Calculated properties

Crystal, Symmetry, Case, Theory, Remark, Result
InAl2N3, "Cc, monoclinic", "(010) biaxial strain, ε_∥ = +1.5%, ε_⊥ = 0", LAK, -, electron effective mass 0.26 m0
Mo2GaC MAX phase, -, -3.6% equibiaxial strain in (11-20), PET-OMat-S (machine-learned potential), -, energy difference ΔE with respect to the unstrained lattice 35.67 meV per atom; half-trace of the in-plane stress tensor (compression negative) -11.75 GPa
YHg, Pm-3m, "+2% biaxial strain in the (001) plane, other dimensions held", DFT-r2SCAN, without LO-TO splitting, maximum zone-center phonon frequency (no LO-TO splitting) 88 1/cm
Hf7V, "P-6m2, hexagonal", -, DFT-PBEsol, doubtful, a-axis length 3.143 Å; c-axis length 19.40 Å; calculated density 13.01 g/cm3; average nearest-neighbor distance 2.981 Å; shortest V–X distance (X in the first shell) 2.798 Å; longest center-to-vertex distance in the V coordination polyhedron 3.143 Å
Mg3Cr2O7, "Cmcm, orthorhombic", -, PBE+U, -, heat of formation -2.46 eV atom⁻¹
ordered Ge0.5Sn1.5C3, "Cm, monoclinic", -, WC, -, computed E_gap 0.00 eV
CaFe2HfO6, "R32, rhombohedral", -, DFT-r2SCAN, -, magnetic moment per atom 0.84 Bohr magnetons per atom
ReNbTe4, "P3m1, trigonal", -, DFT (LDA), -, magnetic moment per atom 0.12 Bohr magnetons per atom